With DFT-PBEsol, we obtain for GeSe2 (I-42d) (-3% biaxial strain in the (110) plane) a lowest zone-centre optic mode frequency (negative when imaginary) of 45.89 1/cm, an orientationally averaged electronic relative permittivity εr,∞ of 8.412 and an orientationally averaged refractive index in the long-wavelength limit of 2.900. As measured, unstrained GeSe2 (phase not stated) has a refractive index of 2.65 (at 589 nm, least principal value).
Calculations on LaCuZnGe2 (I-4m2, No. 119) with SevenNet-l3i5 (machine-learned potential) yield a lowest zone-centre optic mode frequency (negative when imaginary) of -38.35 1/cm.
With DFT-PBEsol, we obtain for PdAuZn10 (C2/m, No. 12) a lowest zone-centre optic mode frequency (negative when imaginary) of 48.79 1/cm.
With MACE-MPA-0 (machine-learned potential), we obtain for K2CdSiO4 (I-4, No. 82) (remark: doubtful: it relaxed to a cell whose proportions differ from the given one's by over 8%) a lowest zone-centre optic mode frequency (negative when imaginary) of 67.70 1/cm.
Calculations on CrPt2 (Immm, No. 71) with SG4 (remark: not the ground state; doubtful) yield a lowest zone-centre optic mode frequency (negative when imaginary) of 112.5 1/cm.
Calculations on Ti2Sn3C5 (P3m1, No. 156) with DFT-r2SCAN yield a lowest zone-centre optic mode frequency (negative when imaginary) of 72.72 1/cm, a mean κ_lat (T = 300 K) of 59.04 W/m-K, a phonon thermal conductivity κph in the plane normal to c at room temperature of 74.99 W/m-K and an average lattice thermal conductivity of the isotopically pure crystal at room temperature of 73.54 W/m-K.
Calculations on calcium hexafluorotitanate (CaTiF6) (Fm-3m, No. 225) (+1% uniaxial strain along [110]) with DFT-PBEsol yield a lowest zone-centre optic mode frequency (negative when imaginary) of 21.31 1/cm, an orientationally averaged electronic relative permittivity εr,∞ of 2.153 and an orientationally averaged refractive index in the long-wavelength limit of 1.467.
Calculations on MgZrPbO5 (P-1, No. 2) with DFT-PBEsol yield a lowest zone-centre optic mode frequency (negative when imaginary) of 81.75 1/cm, an orientationally averaged electronic relative permittivity εr,∞ of 5.389 and an orientationally averaged refractive index in the long-wavelength limit of 2.321.
With MACE-MPA-0 (machine-learned potential), we obtain for HfNi2Ge (P6_3/mmc, No. 194) a lowest zone-centre optic mode frequency (negative when imaginary) of 84.96 1/cm.
With DFT-HSE06, we obtain for RhNiAl2 (Cmmm, No. 65) (remark: doubtful: it relaxed to a cell whose proportions differ from the given one's by over 8%) a lowest zone-centre optic mode frequency (negative when imaginary) of 121.1 1/cm.
With DFT-r2SCAN, we obtain for LaLuO3 (R-3) a lowest zone-centre optic mode frequency (negative when imaginary) of 110.9 1/cm, an orientationally averaged electronic relative permittivity εr,∞ of 4.139, an orientationally averaged refractive index in the long-wavelength limit of 2.034 and a refractive index difference ne − no of -0.044.
With DFT-r2SCAN, we obtain for BePbZn2S4 (I-42m, No. 121) a lowest zone-centre optic mode frequency (negative when imaginary) of 65.62 1/cm.
Calculations on Ca3AsBrCl2 (P4/mmm, No. 123) with DFT-r2SCAN yield a lowest zone-centre optic mode frequency (negative when imaginary) of 37.98 1/cm, an orientationally averaged electronic relative permittivity εr,∞ of 4.237 and an orientationally averaged refractive index in the long-wavelength limit of 2.058.
With DFT-PBEsol, we obtain for M'-yttrium tantalate a lowest zone-centre optic mode frequency (negative when imaginary) of 118.7 1/cm.
Calculations on Zr4CSb2P (P-3m1, No. 164) with DFT-PBEsol yield a lowest zone-centre optic mode frequency (negative when imaginary) of 88.87 1/cm, an e-ph resistivity at room temperature (I ∥ ab) of 55.08 μΩ·cm, a c-axis resistivity due to electron-phonon scattering at room temperature of 40.27 μΩ·cm, a λep of 0.489 and an electron MFP at room temperature of 4.378 nm.
With GFN1-xTB (tight binding), we obtain for SnGe3Si6 (R3m) a lowest zone-centre optic mode frequency (negative when imaginary) of 32.56 1/cm.
With DFT-r2SCAN, we obtain for Ge5Si2C (Cmm2, No. 35) a lowest zone-centre optic mode frequency (negative when imaginary) of 96.40 1/cm.
Calculations on TaNbPd3 (Cmcm, No. 63) with PET-OMAD-S (machine-learned potential) yield a lowest zone-centre optic mode frequency (negative when imaginary) of 77.66 1/cm.
Calculations on Zr3Ir6Fe2Co (C2/m, No. 12) with DFT-r2SCAN (remark: doubtful: the cell isn't fully relaxed) yield a lowest zone-centre optic mode frequency (negative when imaginary) of -199.2 1/cm.
With rVV10, we obtain for W3MoS3Se5 (P3m1, No. 156) (-2% biaxial strain in the (0001) plane) a lowest zone-centre optic mode frequency (negative when imaginary) of 15.78 1/cm.
With DFT (LDA), we obtain for Zn3CdSn8 (Pm-3m, No. 221) (remark: doubtful: differences from other cells or methods may come from unequal k-meshes, smearings or other settings) a lowest zone-centre optic mode frequency (negative when imaginary) of 39.63 1/cm.
With BEEF-vdW, we obtain for Hg3Zn2Te5 (I-4m2, No. 119) (+1.2% uniaxial strain along [001]) (remark: doubtful: the result may have an error that comes from the set-up or the analysis) a lowest zone-centre optic mode frequency (negative when imaginary) of -62.35 1/cm.
With DFT-PBEsol, we obtain for Sc4SnN2S (P-6m2, No. 187) a lowest zone-centre optic mode frequency (negative when imaginary) of 78.83 1/cm, an e-ph resistivity at room temperature (I ∥ ab) of 13.32 μΩ·cm, a c-axis resistivity due to electron-phonon scattering at room temperature of 169.8 μΩ·cm, a λep of 0.232 and an electron MFP at room temperature of 9.726 nm.
With DFT-PBEsol, we obtain for Cd6S2Se3Te (P3m1) a lowest zone-centre optic mode frequency (negative when imaginary) of 19.75 1/cm, a mean κ_lat (T = 300 K) of 3.861 W/m-K, a phonon thermal conductivity κph in the plane normal to c at room temperature of 4.195 W/m-K and an average lattice thermal conductivity of the isotopically pure crystal at room temperature of 3.923 W/m-K.